DFT results

* the reaction cyclo[CH(O)CH2CH2CHCHCH2CH2CH]* → cod* + O* on Pt(111), cod: 1,5-cyclooctadiene: optB88-vdW//rev-vdW-DF2 (remark: the same calculation in rev-vdW-DF2 missed its lab check) activation barrier from the adsorbed reactant 0.97 eV
* decomposition of surface-bound IrH(CO)₄ to surface-bound Ir(CO)₄ and H on Ir(111) with 5.8 coadsorbed CO per nm², periodic surface cell of 1.03 square nanometres: rev-vdW-DF2 (remark: this method missed its lab check on clean surfaces' barriers; the layer rearranges into a higher form than its reference, and a lower one may exist; an adsorbed state may be short-lived; it may split as it lands; only an estimate, as no saddle converged) activation barrier from the adsorbed reactant 0.18 eV
* Hf(NH₂)Br(ads) → HfBr(ads) + NH₂(ads) on mixed-terminated (Hf/N) HfN(100): r2SCAN+rVV10//rev-vdW-DF2 (remark: the same calculation in rev-vdW-DF2 missed its lab check) activation barrier from the adsorbed reactant 1.64 eV
* reaction H2* → 2 H* on Al-terminated γ-TiAl(110) precovered with 8.8 H per nm², periodic surface cell of 1.37 square nanometres: RPBE//rev-vdW-DF2 activation barrier from the adsorbed reactant 1.09 eV, reverse activation barrier from the separately adsorbed products 1.30 eV, energy of the transition state relative to the gas-phase reactant 0.94 eV, energy of the transition state less that on the clean surface, both relative to the gas -0.10 eV
* reaction HCOOH* → HCO* + OH* on Rh(111) precovered with 2.5 Me-amd per nm², 1.57 nm² cell, Me-amd: N,N'-dimethylacetamidinate: optB88-vdW//rev-vdW-DF2 (remark: the same calculation in rev-vdW-DF2 missed its lab check on clean surfaces' barriers; the barrier may be too high, as the path starts above the reactants' lowest state) activation barrier from the adsorbed reactant 0.55 eV, reverse activation barrier from the separately adsorbed products 0.58 eV
* CH₂CH* → CH₂C* + H* on θ-CuAl₂(101) (Al/Cu-terminated): rev-vdW-DF2 (remark: this method missed its lab check; the surface itself rearranges) activation barrier from the adsorbed reactant 1.57 eV
* the reaction SiF4* → SiF3* + F* on Si-terminated IrSi(011) (axes b < a < c) precovered with 15.3 Si per nm², 1.57 nm² cell: rev-vdW-DF2 (remark: this method missed its lab check on clean surfaces' barriers; the surface itself rearranges; the layer is metastable; DFT didn't follow the whole path) activation barrier from the adsorbed reactant 0.68 eV, reverse activation barrier from the separately adsorbed products 1.95 eV, energy of the transition state relative to the gas-phase reactant 0.44 eV
* the reaction Al(acac)I2* → AlI2* + acac* on Al/Cu-terminated η2-CuAl(001) (axes b < c < a), acac: acetylacetonate: RPBE//rev-vdW-DF2 activation barrier from the adsorbed reactant 0.31 eV, energy of the transition state relative to the gas-phase reactant -0.09 eV